mBEEF gives a sheet of Hf3S2SeTe3 (R3) (2 layers) an electron affinity of 4.90 eV.
HSE06 gives InCuPd2 (P3m1, trigonal) a calculated band gap of 0.00 eV.
HSE06 gives a (110) slab of NiK2O2 (I4/mmm, tetragonal) (11.1 Å film) a calculated band gap of 3.74 eV.
PBEsol predicts that the (110) surface of MgTiAuAg (F-43m) (4.6 Å film) has a surface energy of 1.26 J/m².
SevenNet-l3i5 (machine-learned potential) gives Ca on the Hf site in HfCo2Si2 (I4/mmm, tetragonal) (1 in 5) a substitution energy of 0.77 eV.
r²SCAN gives the neutral C vacancy in AmRbCO5 (P63/mmc, hexagonal) (48-atom cell) a net spin moment of the cell of 20 μB and a largest spin moment on one atom of 4.289 μB.
PBEsol predicts that FePd2Ni6 (C2/m) has a density of states within about 0.2 eV of the Fermi level of 1.125 states/eV per atom, a spin polarisation near the Fermi level of -70.14 %, a shear modulus (Hill average) of 92.67 GPa, a Young's modulus (Hill average) of 243.2 GPa, a largest spin moment on one atom of 2.938 μB and a Poisson's ratio (Hill average) of 0.312.
BEEF-vdW gives a neutral Cu-on-Co antisite defect in CuAgCo (C2/m, monoclinic) (36-atom cell) a density of states within about 0.4 eV of the Fermi level of 0.744 states/eV per atom, a spin polarisation near the Fermi level of -54.38 %, a net spin moment of the cell of 17.24 μB and a largest spin moment on one atom of 1.622 μB.